Computed values

* Rh2ZnH2 (space group Imm2, no. 44): DFT (PBEsol) formation energy per atom -0.2 eV per atom
* NaBa3SbO6 (space group R-3c, no. 167): hybrid DFT (HSE06) formation energy per atom -2.3 eV per atom
* DyWN2 (space group P63/mmc, no. 194): DFT (r2SCAN) formation energy per atom -1.0 eV per atom
* LuYPd2 (space group Fm-3m): DFT (r2SCAN) formation energy per atom -0.9 eV per atom
* Sb2Se2S (space group R-3m): rev-vdW-DF2 formation energy per atom -0.3 eV per atom
* Ba2TiPoO6 (space group Fm-3m, no. 225): r²SCAN+rVV10 formation energy per atom -2.7 eV per atom
* CsAsO3 (space group Pma2, no. 28): DFT (r2SCAN) formation energy per atom -1.6 eV per atom
* orthorhombic beryllium silicon nitride: DFT (r2SCAN) formation energy per atom -1.4 eV per atom
* calcium subnitride (space group P-3m1, no. 164): DFT (r2SCAN) formation energy per atom -0.9 eV per atom
* CsPd5GaTe2 (space group P4/mmm, no. 123): r²SCAN+rVV10 formation energy per atom -0.6 eV per atom
* Os2Pt (space group P-3m1, no. 164): DFT (r2SCAN) formation energy per atom 0.0 eV per atom
* trigold nitride (space group Pm-3m, no. 221): DFT (r2SCAN) formation energy per atom 0.8 eV per atom